First-principles data

We ran r2SCAN with HSE06 band edges on a film of Hf$_3$Co on amorphous SiO$_2$ (remark: a learned potential made the glass; doubtful) and found that its hole barrier is 5.491 eV.